Calculated properties

The neutral Cd vacancy (V_{Cd}) in fluorite CdF2 (24-atom supercell) was studied in GGA-PBE, where its average nearest-neighbor outward relaxation at the defect site equals 0.215 Å and its maximum displacement of a host atom from its unrelaxed position equals 0.215 Å.
Within GGA-PBEsol, ordered Ba0.5Sr0.5Hf0.75Zr0.25O3 (space group P4mm) is found to have a cell volume per atom of 14 Å3/atom.
A (100) slab of Ga6P3Sb2As (space group C2) (film thickness 12.3 Å) was studied in r²SCAN+SOC (remark: doubtful: it includes the strain energy of another functional's geometry), where its E_surf equals 0.6 J m-2.
ordered Sn0.5Si0.5O2 (space group C2221) was studied in GGA-PBE, where its bulk modulus B0 equals 13 GPa.
Within GGA-PBE, the (110) surface of Heusler VMn2Al (space group Fm-3m) (6.1 Å film) (remark: doubtful) is found to have a D(E) averaged from about 0.2 eV below to about 0.2 eV above EF of 0.957 states/eV per atom, a spin polarisation in the vicinity of the Fermi level of -20.42 % and a highest spin magnetic moment among all atomic sites of 2.430 μ_B.
Within PBE+D3, a (110) slab of zinc blende SnC (space group F-43m) (3.6 Å thick hydrogen-passivated film) is found to have a calculated minimum direct energy gap of 3.356 eV.
MoFeAs2 (space group Pmn21) was studied in GGA-PBE, where its magnetic moment equals 0.5 μB per atom.
Mn6NdSi3Ge3 (space group P3m1) was studied in GGA-PBE, where its magnetic moment equals 1.1 μB per atom.
A (11-20) slab of ordered MgS0.25Se0.75 (space group P-6m2) (film thickness 11.1 Å) was studied in HSE06@PBE, where its calculated band gap equals 3.1 eV.
When BaF2 (Fm-3m) is measured, the surface energy is 0.28 J/m² (experimental). A (001) slab of orthorhombic BaF2 (film thickness 12.0 Å) was studied in GGA-PBE, where its E_surf equals 0.4 J m-2.
The (010) surface of MnFe2 (space group Cmmm) (4.0 Å film) was studied in GGA-PBE (remark: doubtful), where its magnetic moment equals 1.4 μB per atom.
WMo2O9 (space group Cmmm) was studied in GGA-PBEsol, where its bulk modulus B0 equals 176 GPa.
Within r²SCAN+rVV10, Zn replacing Ni (Zn_{Ni}) in NiLaSi (space group I41md) (at a (001) biaxial strain of -1.5% (ordered structure's axes), site fraction 1/10) (remark: doubtful: it includes the strain energy of another functional's geometry) is found to have a ΔE_sub of 0.2 eV.
Ta2O5 (space group Cmmm) was studied in GGA-PBEsol, where its unit cell dimension a equals 3.839 Å, its b equals 13.01 Å and its unit-cell parameter c equals 3.860 Å.
Within GGA-PBEsol, a neutral Si vacancy in diamond cubic Si (space group Fd-3m) (32-atom cell) (remark: doubtful: the moment doesn't fit the electron count, so bands are partly filled on this k-mesh) is found to have a total spin magnetic moment of the cell of 0.665 μ_B and a highest spin magnetic moment among all atomic sites of 0.038 μ_B.
Within PBE+D3(BJ), S replacing Se (S_{Se}) (next to 1 Mo and 2 Nb) in MoNbSe4 (space group Pmma) (1 of 16 replaced) is found to have a D(E) averaged from about 0.4 eV below to about 0.4 eV above EF of 0.480 states/eV per atom.
A (110) slab of chalcopyrite MgGeP2 (film thickness 6.1 Å) was studied in rev-vdW-DF2, where its CBM depth below vacuum equals 4.8 eV.
WTaS4 (space group Cm) was studied in PBE+D3(BJ), where its mean layer spacing equals 5.917 Å.
Within PBE+D3(BJ), a freestanding sheet of ordered Cd0.5Mg0.5Cl2 (space group C2/m) (2 monolayers) is found to have an average nearest-neighbor distance ⟨dNN⟩ of 2.543 Å, a thickness excluding van der Waals radii of 8.760 Å and a mean layer spacing of 5.887 Å.
ordered Ta0.75Nb0.25C (space group C2/m) was studied in GGA-PBEsol, where its cell volume per atom equals 11 Å3/atom.
A (10-11) slab of ilmenite TiCdO3 (film thickness 8.7 Å) was studied in GGA-PBEsol, where its E_surf equals 1.1 J m-2.
ordered Mg0.5Cd0.5Sn0.5Ge0.5O3 (space group R3) was studied in GGA-PBE, where its calculated band gap equals 1.6 eV.
Within GGA-PBEsol, a (100) film of NiSi (about 8 Å thick, with Ge for the outermost Si) is found to have an average nearest-neighbor distance ⟨dNN⟩ of 2.298 Å, a thickness excluding van der Waals radii of 7.060 Å and a substituent–host NN distance in the slab of 2.387 Å.
Within LDA, ordered ZnS0.5Se0.5 (space group P3m1) is found to have a calculated largest spacing between adjacent energy levels near the Fermi level of 1.281 eV and a calculated E_LUMO − E_HOMO of 1.281 eV.
Within rev-vdW-DF2, Bi substituting for Te (next to 6 Ge) in Ge2As2Te5 (space group P-3m1) (5% Bi) is found to have a unit cell dimension a of 4.141 Å, a unit-cell parameter c of 16.63 Å, a doped-site bond distance d_avg, averaged over the 6 nearest neighbours of 2.958 Å and a volumetric strain based on volume per atom of -0.540 %.
P replacing S (P_{S}) in ordered WS0.5Se1.5 (space group P3m1) (1 of 4 replaced) was studied in r²SCAN (remark: doubtful: it includes the strain energy of another functional's geometry), where its ΔE_sub equals 1.7 eV.
Within r²SCAN, a (110) slab of zircon-type ZrSiO4 (film thickness 4.7 Å) is found to have an E_surf of 1.4 J m-2.
A (11-20) slab of γ-MoC (space group P-6m2) (film thickness 4.4 Å) was studied in PET-OMAD-S (machine-learned potential), where its E_surf equals 3.6 J m-2.
The neutral Te vacancy (V_{Te}) (site 6 of 6) in BiSb3Te6 (space group Cm) (pure-element reservoirs, 30-atom supercell) was studied in LDA, where its energy of formation equals 1.8 eV.
Experiment gives the (001) surface of Ag (Fm-3m) a work function of 4.64 eV (fcc, single crystal, (001) face). A (001) slab of Ag (film thickness 12.2 Å) was studied in LDA, where its vacuum work function equals 4.7 eV.
Ag2LiZn (space group P4/mmm) was studied in PBE+D3(BJ) (remark: doubtful: it includes the strain energy of another functional's geometry), where its mixing energy relative to AgZn and AgLi in the Pm-3m structure equals -40.17 meV/atom.
Within PW91, a (110) slab of CsCl-type AlNi (film thickness 6.1 Å) is found to have a D(E) averaged from about 0.2 eV below to about 0.2 eV above EF of 0.475 states/eV per atom.